Simulation summary

| Formula | Space group | System | Theory | Remark | Result |
|---|---|---|---|---|---|
| monoclinic Al₄GeO₈ | C2/m | - | HSE06 hybrid DFT | without LO-TO splitting | maximum zone-center phonon frequency (no LO-TO splitting) 917 cm-1 |
| cubic Nb₃Zn₃N | Fd-3m | (110) slab, slab: large | RPBE | - | RPBE adsorption energy of H -1.093 eV |
| triclinic RaSr₃Ca₄Co₄(PO₄)₈ | P1 | - | r2SCAN+U | - | magnetization M 0.00 μB per atom |
| MgGa2SiAs4 | I-42m | (103) surface | r2SCAN meta-GGA | - | surface formation energy 0.80 J/m2 |
| orthorhombic Pr₃NSe₃ | Pnma | - | r2SCAN+rVV10, without spin-orbit coupling, averaged at 300 K, over all directions | - | average hole effective mass 0.95 m0 |
| orthorhombic TaRhTe₄ | Pmn2₁ | - | r2SCAN+rVV10 | - | V/N 26.6 A^3/atom |
| cubic ZnSc₂O₄ | Fd-3m | - | r2SCAN+U, scaled to measurement | - | r2SCAN+U-derived photon energy of Mn(II) emission 2.59 eV |
| pyrite-type ZnSe₂ | - | - | the study of doping limits (r2SCAN+rVV10, against HSE06's band edges) | - | depth of the n-type pinning level below the bottom of the conduction band 1.17 eV; p-type doping limit above the VBM -0.35 eV |